## Hf0.5Zr0.5O2:Sc (12.5 cat%) in the monoclinic P21/c phase with compensating V_O on 3.12% of sites, fully relaxed, single Hf14Zr14Sc4O62 SQS
PBEsol results
remark: not checked against measurements
tr(ε∞)/3: 5.02

## Br-covered Ag(100) at a coverage of 6.0 Br atoms/nm², starting from the clean surface, A = 1.33 nm² per surface cell
rev-vdW-DF2//r2SCAN+rVV10 results
remark: r2SCAN+rVV10 missed its lab check on level shifts
work function Φ: 5.68 eV
change in surface work function compared with the surface before modification: 1.15 eV

## wurtzite-phase Zn0.67Mg0.33O in which selenium occupies 2.08% of the anion positions, fully relaxed, single Zn32Mg16O47Se SQS
r²SCAN results
remark: not checked against measurements
longitudinal acoustic velocity along c (open circuit): 6.74 km/s

## clean RuAl(110), C atom (bonded to 3 F and C) of intact adsorbed CF3COOH, θ = 1.00 nm⁻²
r2SCAN ΔSCF on r2SCAN+rVV10 geometries results
remark: its lab check passed, but had no case like this
binding energy Eb of the carbon 1s level with respect to the Fermi energy after calibration to one experimental line: 291.74 eV